α-cristobalite SiO2(101) with 4.9 Q³ silanols/nm², O atom (in C4H10AlO4; bonded to C and O; accepting an H bond from O) of the adsorbed product of the step O-AlMe(OiPr)* + O3 → O-Al(OiPr)(OOOMe)* (earlier: AlMe2(OiPr) monomer binds at O-H and loses Me as CH4), adsorbate coverage of 0.61 per nm² by r²SCAN on r²SCAN+rVV10 geometries (remark: the product may have lower forms; less sure, as electrons probably drifted into a level that the hole pulls down) → final-state Bader charge of O, including the core-hole charge -0.41 e, core-hole-induced increase in the adsorbate's Bader electron count (overestimates CT) 0.12
hydroxylated α-Al2O3(0001), with 15.3 bridging OH per nm², surface O atom (bonded to H and 2 Al, and to Zr of the adsorbate; donating 2 H bonds to O; level with the adsorbate-free surface's top heavy atom; one of 2 alike) beside the adsorbed product of the step O-H* + ZrCl4 → O-ZrCl3* + HCl, coverage 0.73 per nm² by r²SCAN on r²SCAN+rVV10 geometries (remark: the product may have lower forms) → ground-state q_Bader(O) -1.50 e, final-state Bader charge of O, including the core-hole charge -0.96 e, CLS_max − CLS_min for O 1s over like atoms (initial state) 0.35 eV
monoclinic HfO2 [P21/c], Ti on Hf's site next to interstitial O, charge +2 by r2SCAN → QTAIM charge of a single O atom 1.1 Å away from the defect centre -0.14 e, ⟨q_Bader⟩ over 2 O atoms at 1.5 Å from the defect centre -0.67 e, QTAIM charge of a single O atom 2.1 Å away from the defect centre -1.29 e, QTAIM charge of a single O atom 2.3 Å away from the defect centre -1.31 e, QTAIM charge of a single O atom 2.4 Å away from the defect centre -1.24 e, QTAIM charge of a single O atom 2.8 Å away from the defect centre -1.28 e